{"compound": "barium tetrafluoridobromate(III) (BaBr2F8)", "space_group": "No. 82", "method": "DFT-r2SCAN", "calculated smallest valence-to-conduction band separation at the same k-point [eV]": 3.90}
{"compound": "Fe2Co4PdPt8Al (001)", "space_group": "No. 123", "method": "DFT-r2SCAN", "surface energy γ [J/m2]": 1.71}